Q: What does HSE06 on r²SCAN geometries give for an O atom (bonded to 2 In and 2 Zn; 3.16 Å from the defect) at an O vacancy holding one H (charge +1; as H on metal; the missing O was bonded to 1 In, 1 Ga and 1 Zn; nearest metals Ga at 2.0 Å, In at 2.1 Å, Zn at 2.7 Å, In at 3.1 Å and Ga at 3.4 Å) in InGaZnO₄ quenched into the amorphous state at 270 K ps⁻¹ (remark: such values missed their lab check; a learned potential made the glass; the sign means little, as η is near 1)?
A: The C_Q(¹⁷O) is 2.26 MHz.